First-principles data

Crystal & Space group & Case & experiment & Functional & Remark & Result \\
\hline
zinc-blende Si0.5Ge0.5 & F-43m & +1% biaxial strain in the (111) plane & - & WC & - & V/N 22 Å³ per atom \\
tetragonal manganese nickel nitride (Mn3NiN) & P-4m2 & - & - & DFT (PBEsol) & - & shear sound speed (polycrystalline) 3.583 km/s; Debye temperature from elastic wave velocities 543.0 K \\
tetragonal CuSrSeF & P4/nmm & +2% uniaxial strain along [110] & - & PET-OMAD-S (machine-learned potential) & - & E_strained − E_unstrained 1.310 meV atom⁻¹; σ (uniaxial, tension positive) 1.188 GPa \\
orthorhombic HgPb2STe2 & Imm2 & - & - & r2SCAN meta-GGA & without LO-TO splitting & highest optical phonon frequency at Γ 157 cm-1 \\
hexagonal CuPtBa & P-6m2 & - & - & BLYP & - & V/N 27 Å³ per atom \\
rhombohedral GaInNAs & R3m & - & - & MACE-MPA-0 (machine-learned potential) & - & lowest ω_opt(Γ) (< 0 if imaginary) 35.56 cm-1 \\
orthorhombic Ca2BaS3 & Immm & - & - & HSE06 hybrid DFT & - & computed band gap Eg 2.7 eV \\
monoclinic Pb2MgI6 & C2/m & +3% uniaxial strain along [010] & - & r2SCAN+D3(BJ) & - & E_strained − E_unstrained 2.744 meV atom⁻¹; σ (uniaxial, tension positive) 0.688 GPa \\
cubic TiSr6O8 & Fm-3m & - & - & DFT (PBEsol) & - & static dielectric constant 21 \\
orthorhombic copper germanium selenide (Cu2GeSe3) & Cmc21 & - & Cu2GeSe3 (low-temperature modification): thermal conductivity = 2.4 W/(m K) (sample with excess chalcogen) & r2SCAN meta-GGA & - & lowest ω_opt(Γ) (< 0 if imaginary) 46.38 cm-1; Tr(κL)/3 at 300 K 4.935 W/(m·K); direction-averaged lattice contribution to the thermal conductivity at 300 K with every element isotopically pure 4.982 W/(m·K) \\
monoclinic Nb2Ba2O7 & C2/m & - & - & AM05 & - & average electron effective mass 1.55 m_0 \\
tetragonal SnRuLu & P4/nmm & - & - & HSE12s & - & computed band gap Eg 0.0 eV \\